Y8Cu5AuZn2 (I4/mmm) was studied in BEEF-vdW, where its DOS near EF (about ±0.4 eV) equals 0.786 states/eV per atom.
An atomically thin sheet of ruthenium monosulfide was studied in r²SCAN, where its DOS near EF (about ±0.4 eV) equals 0.291 states/eV per atom.
Within PBEsol, the neutral P_Ni defect in MgNi4P2 (P42/mnm) (28-atom host supercell) is found to have a DOS near EF (about ±0.4 eV) of 0.523 states/eV per atom.
ullmannite-type PdSbSe was studied in PBEsol, where its DOS near EF (about ±0.4 eV) equals 0.406 states/eV per atom.